{"compound": "GeH2MgO4", "space_group": "P21", "method": "HSE06+D3", "net magnetic moment μ [μB per atom]": 0.00}
{"compound": "Na2HfF6", "space_group": "P-31m", "method": "r2SCAN meta-GGA", "net magnetic moment μ [μB per atom]": 0.00}
{"compound": "O8PbSb2Sr", "space_group": "P-1", "method": "r2SCAN meta-GGA", "net magnetic moment μ [μB per atom]": 0.00}
{"compound": "C2TiU2", "space_group": "C2/m", "method": "r2SCAN meta-GGA", "remark": "the magnetic order is undecided", "net magnetic moment μ [μB per atom]": 0.01}
{"compound": "GeN4Zr2", "space_group": "Pnma", "method": "HSE06 hybrid DFT", "net magnetic moment μ [μB per atom]": 0.00}
{"compound": "F2NaO4SV", "space_group": "P21/m", "method": "r²SCAN+U", "net magnetic moment μ [μB per atom]": 0.00}
{"compound": "Be3N2", "space_group": "P-3m1", "method": "r2SCAN meta-GGA", "net magnetic moment μ [μB per atom]": 0.00}
{"compound": "CoGaTaS5", "space_group": "P-1", "method": "r²SCAN+rVV10", "net magnetic moment μ [μB per atom]": 0.00}